Calculated properties

| Compound | Symmetry | Case | Functional | Remark | Slope of the migration barrier with tensile biaxial strain in the (001) plane [meV/%] | Slope of the migration barrier with tensile strain under uniaxial stress along [100] (minimum over orientations) [meV/%] | Slope of the migration barrier with tensile strain under uniaxial stress along [100] (maximum over orientations) [meV/%] |
|---|---|---|---|---|---|---|---|
| wurtzite GaN | P63mc | Fe migration by the interstitial mechanism, path: the lowest for long-range travel within one plane, charge +1 | PBEsol | a rival form or path lies close; the supercell may bias an open shell's anisotropy; not checked against measurements | -33 | -36 | 29 |